DFT results

| Crystal | Symmetry | Theory | Result |
|---|---|---|---|
| Ti2VRh9 | P4/mmm | r2SCAN | mean Bader atomic volume of titanium 8.9 Å³; mean Bader atomic volume of vanadium 9.1 Å³; mean Bader atomic volume of rhodium 15.4 Å³ |
| LiAg₂IBr₂ | Cmc2₁ | r²SCAN+rVV10 | mean Bader atomic volume of lithium 3.9 Å³; mean Bader atomic volume of silver 25.0 Å³; mean Bader atomic volume of iodine 49.0 Å³; mean Bader atomic volume of bromine 37.3 Å³ |
| CuAlS2 | P-4m2 | r2SCAN | mean Bader atomic volume of copper 13.6 Å³; mean Bader atomic volume of aluminum 5.3 Å³; mean Bader atomic volume of sulfur 27.2 Å³ |
| YNiAl₂ intermetallic | Cmmm | r2SCAN | mean Bader atomic volume of yttrium 16.3 Å³; mean Bader atomic volume of nickel 25.4 Å³; mean Bader atomic volume of aluminum 15.9 Å³ |